Calculated properties

zirconium niobium silicide Zr2Nb3Si4 (P21/c)
functional: r2SCAN meta-GGA
mean atomic volume: 16.7 Å³ per atom